Simulation summary

When a Cp overlayer on the mixed Si/Ti-terminated (0001) face of Ti5Si3 (in-plane cell area 1.44 nm²) is calculated with rev-vdW-DF2 (remark: not checked against measurements; the surface itself rearranges; the program warned about an electronic state), the mean formation energy per adsorbate (2.8 per nm², against CH4(g) and H2(g)) is 4.40 eV. We ran LAK on r²SCAN geometries on an In atom (neighbours O at 2.07, 2.09, 2.14, 2.15 and 2.24 Å; nearest metal Zn at 2.92 Å; 2.34 Å from the defect) at an O vacancy (charge +2; the missing O was bonded to 2 In and 1 Zn; nearest metals Zn at 2.3 Å, In at 2.3 Å, In at 2.5 Å, Zn at 3.0 Å and Zn at 3.1 Å) in non-crystalline In-Zn oxide of metal composition In:Zn = 5:1 (remark: such values missed their lab check, which had only other elements; a learned potential made the glass) and found that its quadrupole coupling C_Q of ¹¹⁵In is 215 MHz and its field-gradient asymmetry η is 0.88. We ran DFT (r2SCAN) on the Nb–N complex (Nb_{Sn}–N_{O}) in tetragonal rutile tin dioxide (charge 0, Cs symmetry, local vibrational mode: the only one, mainly a stretch of Nb-N) (remark: its lab check passed, but had no case like this) and found that its harmonic wavenumber is 892 cm-1 and its harmonic wavenumber (¹⁵N in place of ¹⁴N at the defect's N) is 868 cm-1. When HfO2 (polar orthorhombic, No. 29) doped with Ba and Ta on 6.25% and 12.5% of the cation sites respectively (fully relaxed, single Hf26Ta4Ba2O64 SQS) is calculated with hybrid DFT (HSE06) (remark: not checked against measurements), the mean optical permittivity is 4.51. When Re on C's site in C (Fd-3m) (net spin 2 μB at charge +1 and 1 μB at charge 0) is calculated with DFT (r2SCAN) (remark: such values missed their lab check), the relaxation energy (charge +1, from the geometry of charge 0) is 0.04 eV, the Huang Rhys factor (charge +1, from the geometry of charge 0) is 0.41, the effective phonon energy (charge +1, along the +1/0 configuration coordinate) is 92 meV, the relaxation energy (charge 0, from the geometry of charge +1) is 0.04 eV, the Huang Rhys factor (charge 0, from the geometry of charge +1) is 0.41 and the effective phonon energy (charge 0, along the +1/0 configuration coordinate) is 93 meV. We ran PBEsol with a finer k-mesh on r²SCAN+rVV10 geometries on ferroelectric orthorhombic (Pca2_1) Hf0.5Zr0.5O2(111) sandwiched between short-circuited Pt(111) electrodes (6 cation planes thick, ordered alloy, fcc Pt strained to fit the film, abrupt single-domain model, polarization counted from cubic fluorite, with 1/2 O added and 1/2 H added for each outermost cation at its top interface, polarized away from the top interface) (remark: not checked against measurements; an electrode reconstructed; an electrode reconstructed in the reference capacitor; includes any change in the interface's reconstruction) and found that its energy change from the stoichiometric interface (relative to O2 and H2 at 0 K, uncorrected) is -2.07 eV per OH added. When one impact of a neutral 25 eV Ne atom on rearranged form of bare β-Si3N4(0001) (incident along the normal, aimed at a point 0.1 Å from the highest Si atom, on a line that passes 0.10 Å from Si 0.6 Å below the top and 1.66 Å from N at the top, slab at 0 K) is calculated with r²SCAN molecular dynamics (remark: one trajectory, not a mean), the greatest depth of the Ne (below the host's highest atom, negative above it) is -0.34 Å, the closest approach of the projectile to any N atom is 1.85 Å, the closest approach of the projectile to any Si atom is 1.13 Å, the greatest recoil energy of any of the slab's Si atoms is 11.04 eV and the greatest recoil energy of any of the slab's N atoms is 5.24 eV. When the reaction Hf(N(CH3)2)3Cp(NH)* → Hf(N(CH3)2)3(Cp)* + NH* on Hf/N-terminated HfN(100) is calculated with RPBE//rev-vdW-DF2 (remark: a much lower path may exist), the activation barrier from the adsorbed reactant is 2.61 eV. We ran DFT-PBEsol on the band of the O-H stretch of OH bonded to Si (one mode per cell) at the reacting site after the step H2O(g) → OH* + H* (at the two atoms of one dimer (bare Si and bare Ge)) on (2×1) reconstruction of clean Si(001) (in-plane cell area of 2.4 nm²) (remark: not checked against measurements; the product may have lower forms) and found that its infrared intensity (per cell, field normal to the surface) is 12 km/mol. When a Zn atom (bonded to 4 O; 3.80 Å from the defect) at interstitial H (charge -1; as a hydroxyl; nearest metals Zn at 2.2 Å, In at 2.4 Å, In at 2.6 Å, Zn at 2.7 Å and Zn at 2.8 Å) in non-crystalline In–Ga–Zn oxide with [In]:[Ga]:[Zn] = 2:1:3 is calculated with DFT (r2SCAN) (remark: such values missed their lab check; a learned potential made the glass; it may ionize in a larger cell; metals trap two of the electrons, and in HSE06 such forms are almost never as stable as charge +1), the quadrupole coupling C_Q of ⁶⁷Zn is 22.6 MHz and the field-gradient asymmetry η is 0.27. We ran HISS on Pd on Ti's site in rutile TiO2 (P42/mnm) (net spin 1 μB at charge +1 and 0 μB at charge 0) (remark: the same atoms are lower as another defect; depends on the cell's size; the host itself traps this carrier about as well; this method missed its lab check) and found that its transition level above valence band (+1/0) is 0.79 eV and its transition level below conduction band (+1/0) is 3.37 eV. When an O-vacancy defect with H and F added, near the a-SiO2/a-InGaZnO4 heterointerface (at a depth of 0.3 Å in amorphous SiO2 from interface 1) is calculated with HISS (remark: one site in one model; shallow levels aren't counted), the stable charge across the gap of amorphous InGaZnO4 is 2 e. When Co(CH2CHCH2)(CO)3(ads) → Co(CH2CHCH2)(CO)2(ads) + CO(ads) on CoSi2(111) (Si termination, Si precoverage 16.1 nm⁻²) (in-plane cell area 1.49 nm²) is calculated with optB88-vdW//rev-vdW-DF2 (remark: the same calculation in rev-vdW-DF2 missed its lab check on clean surfaces' barriers; the barrier may be too high, as the path starts above the reactants' lowest state; only an estimate, as no saddle converged; it binds differently on the clean surface), the energy of the transition state less that on the clean surface, both relative to the gas is 0.05 eV. We ran r²SCAN+rVV10 on ZrO2 (polar orthorhombic, No. 29) doped with Zn and W on 6.25% and 6.25% of the cation sites respectively (fully relaxed, one Zr28Zn2W2O64 special quasirandom structure (SQS), single-domain, x_1 along the long axis and x_3 along P, with P referenced to fluorite) and found that its clamped-ion piezoelectric constant e33 is 0.64 C/m², its internal-strain part of the piezoelectric constant e33 is -2.45 C/m² and its clamped-ion elastic constant C33 is 426 GPa. When Os on Ga's site in zinc-blende GaP (F-43m) (charge 0, spin 1/2, about C3v symmetry, nucleus: Ga with 4 P at 2.36 to 2.37 Å, 3.93 Å from the atom with the most spin, mean of 3 alike) is calculated with PBEsol on HSE06 geometries, the net spin on the atom (in its Voronoi cell) is 0.037 electrons. We ran r²SCAN + Landauer transport on Mg impurity at the fcc Rh Σ9 (221)[1-10] symmetric tilt GB (solute in place of Rh, solute density per area 4.62 nm⁻²) (remark: this method missed its lab check on pure metals' clean boundaries; may not be converged) and found that its specific resistance added to the clean boundary's is 0.269 fΩ m², its specific resistance is 0.673 fΩ m², its mean electron reflection probability is 60.3 % and its Landauer conductance per area is 0.8961 ×10¹⁵ S/m². When the band of the O-H stretch of weakly hydrogen-bonded OH bonded to Si (the lower in wavenumber of 2 such; 3 modes per cell) at the reacting site before the step O-H* + Si(nPr)(OMe)3 → O-Si(nPr)(OMe)2* + MeOH on α-cristobalite SiO2(101) surface with 4.9 single silanol groups per nm² (in-plane cell area of 1.6 nm²) is calculated with rev-vdW-DF2, the mean length of the stretching bonds is 0.981 Å. We ran PBEsol on rescaled r²SCAN geometries (VASP) on the P vacancy at the coherent twin boundary on (111) in BP (F-43m) (a rotation twin, charge +1) (remark: not checked against measurements; uncertain by about 0.005 eV from the potential step across the fault) and found that its segregation energy (on the site nearest the fault plane, negative if bound, from the side of the polar fault on which the guest's energy is lower) is 0.165 eV and its segregation energy (on the lowest site near the fault, negative if bound, from the side of the polar fault on which the guest's energy is lower) is 0.016 eV. When a parallel bilayer of GaSe-type AlSe on ZrS2 in AbC CaaC stacking (sites labeled bottom to top, uppercase for anions and lowercase for cations, strained to the same lattice parameter) is calculated with optB86b-vdW (remark: not checked against measurements), the electrostatic potential step (vacuum above minus below) is 175.2 mV. We ran r²SCAN+rVV10 on the reaction Ti(NMe2)3* → Ti(NMe2)2* + NMe2* (further dissociation; following Ti(NMe2)4 → Ti(NMe2)3* + NMe2*; the grafted Ti is bonded to three Co of the surface) on bare Co(0001) (0.84 nm² cell) and found that its Bader charge of the reacting Co atom at the transition state is 0.13 e, its Bader charge of the reacting Ti atom at the transition state is 1.66 e and its Bader charge of the reacting N atom at the transition state is -1.12 e. When the reaction In-O + NH3 → In-NH2 + H-O of one molecule with one In-O bond in glassy In2O3 (2.15 Å bond (low-product choice), In attacked with 6 O neighbours, leaving O with 4 In neighbours at 95°, 103° and 124° to the bond) is calculated with r²SCAN+rVV10 (remark: a learned potential made the glass; other bonds change too; leaves out any barrier to the bond's final parting), the zero-point correction to the transition-state energy (relative to the free gas and the empty glass) is 0.01 eV. We ran ωB97M-V/SMD//B3LYP-D4 with 12 explicit outer waters on aqueous [WCl5(H2O)]⁻ (octahedral, triplet) (remark: a species may have a lower form) and found that its total intrinsic atomic orbital charge on the outer waters is 0.05 e. When the reaction Si-O + H2 → Si-H + H-O of one molecule with one Si-O bond in x = 1.75 composition of a-SiOₓ modeled by Si40O70 (scissile bond of 1.63 Å chosen to give a low-energy product, attacked Si center 4-fold coordinated by O, departing O 2-fold by Si with a bond angle of 139°) is calculated with r²SCAN+rVV10 (remark: this method missed its lab check on reaction energies; the glass is a bond-switching model), the reaction energy (from the free gas and the empty glass, negative if favourable) is 0.39 eV. We ran hybrid DFT (HSE06) on the vacancy–Al complex (V_{Zn}–Al_{Ga}) in InGaZnO4 (IGZO) (P2/m, No. 10) (ordered cation arrangement, net magnetization 1 μB (q = +1), 0 μB (q = 0)) (remark: one charge is never the lowest (negative U); the carrier changes its orbital on the way; such barriers missed their lab check, and real ones can be far lower) and found that its classical capture barrier from the configuration-coordinate curves (electron capture at charge +1) is 0.00 eV, its Marcus capture barrier (electron capture at charge +1) is 0.02 eV and its Marcus capture barrier (hole capture at charge 0) is 0.00 eV.